Task: estimate the r2SCAN result for Gd3BiO3 (space group C2/m).
Answer: net moment 0.0 μB/atom

Q: What does r2SCAN give for Ir<sub>7</sub>Si<sub>17</sub> (space group Fm-3m, no. 225)?
A: The net moment is 0.0 μB/atom.

Q: What does r2SCAN+rVV10 give for Ti<sub>4</sub>Ge<sub>7</sub>TcF<sub>32</sub> (space group Pm, no. 6) (remark: the magnetic order is undecided)?
A: The net moment is 0.1 μB/atom.

Q: What does PBEsol give for β-HfB<sub>2</sub>O<sub>5</sub>?
A: The net moment is 0.0 μB/atom.

Task: estimate the r2SCAN+rVV10 result for Cs<sub>4</sub>Li<sub>3</sub>AlAs<sub>2</sub>Te<sub>2</sub> (space group Pccm, no. 49).
Answer: net moment 0.0 μB/atom

Q: What does r2SCAN give for Ba<sub>4</sub>CuScHf<sub>2</sub>O<sub>9</sub>Te (space group P4/nmm, no. 129)?
A: The net moment is 0.0 μB/atom.

Q: What does r2SCAN give for Mg<sub>2</sub>Zr<sub>2</sub>N (space group P-3m1, no. 164)?
A: The net moment is 0.0 μB/atom.

Q: What does r2SCAN give for Cd<sub>4</sub>Ta<sub>2</sub>O<sub>9</sub> (space group P-3c1, no. 165)?
A: The net moment is 0.0 μB/atom.

Q: What does HSE06 give for GaAs<sub>3</sub>O<sub>6</sub> (space group P-62c, no. 190)?
A: The net moment is 0.0 μB/atom.

Q: What does r2SCAN give for BaSrZrNbO<sub>6</sub> (space group P3, no. 143)?
A: The net moment is 0.0 μB/atom.

Task: estimate the r2SCAN result for Hf2GeO6 (space group C2/c).
Answer: net moment 0.0 μB/atom

Q: What does r2SCAN give for CaDyScO<sub>4</sub> (space group Pnma, no. 62) (remark: 4f moments left out)?
A: The net moment is 0.0 μB/atom.

Task: estimate the r2SCAN+rVV10 result for BiIn<sub>4</sub>Te<sub>3</sub> (space group R-3m, no. 166).
Answer: net moment 0.0 μB/atom

Q: What does HSE06 give for beta-MgMoO<sub>4</sub>?
A: The net moment is 0.0 μB/atom.

Task: estimate the r2SCAN result for La<sub>3</sub>IrIn<sub>4</sub> (space group I4/mcm, no. 140).
Answer: net moment 0.0 μB/atom

Q: What does r2SCAN give for Ag<sub>15</sub>Cd<sub>4</sub>O<sub>20</sub> (space group R3c, no. 161)?
A: The net moment is 0.0 μB/atom.

Q: What does r2SCANh give for YMoO<sub>3</sub> (space group Pnma, no. 62)?
A: The net moment is 0.0 μB/atom.

Task: estimate the r2SCAN+rVV10 result for SnAs (space group C2/m, no. 12).
Answer: net moment 0.0 μB/atom

Q: What does r2SCAN give for Ta2WS6 (space group P63/mcm)?
A: The net moment is 0.0 μB/atom.

Q: What does r2SCAN+U give for Na3Dy4Cu24ZnO32 (space group I23) (remark: 4f moments left out)?
A: The net moment is 0.0 μB/atom.

Q: What does r2SCAN give for ZrTe<sub>2</sub>O<sub>8</sub> (space group P2/c, no. 13)?
A: The net moment is 0.0 μB/atom.

Q: What does r2SCAN-L give for Ni<sub>12</sub>Ir<sub>4</sub>Ge<sub>10</sub>BAs<sub>5</sub> (space group P1, no. 1)?
A: The net moment is 0.0 μB/atom.

Q: What does r2SCAN give for CaLu<sub>2</sub>O<sub>4</sub> (space group P4<sub>1</sub>22, no. 91)?
A: The net moment is 0.0 μB/atom.

Q: What does r2SCAN+rVV10 give for KCuSe (space group P63/mmc)?
A: The net moment is 0.0 μB/atom.

Task: estimate the r2SCAN result for Ni<sub>6</sub>B<sub>5</sub> (space group C2/c, no. 15).
Answer: net moment 0.0 μB/atom

Task: estimate the r2SCAN+rVV10 result for W<sub>23</sub>Sn<sub>3</sub>Bi<sub>3</sub> (space group P4mm, no. 99).
Answer: net moment 0.0 μB/atom

Task: estimate the LDA result for Ga7Ge9Te8 (space group R3m).
Answer: net moment 0.0 μB/atom

Q: What does r2SCAN give for Pr<sub>2</sub>CuO<sub>4</sub> (space group Cmce, no. 64) (remark: 4f moments left out)?
A: The net moment is 0.0 μB/atom.

Task: estimate the r2SCAN+rVV10 result for Y7Cu3Te12 (space group P1).
Answer: net moment 0.0 μB/atom

Task: estimate the r2SCAN result for omega-Hf.
Answer: net moment 0.0 μB/atom

Q: What does r2SCAN give for BaNi<sub>5</sub>Ga<sub>3</sub> (space group P6<sub>3</sub>/mmc, no. 194)?
A: The net moment is 0.0 μB/atom.

Q: What does r2SCAN give for Ga<sub>2</sub>GeS (space group P-4m2, no. 115)?
A: The net moment is 0.0 μB/atom.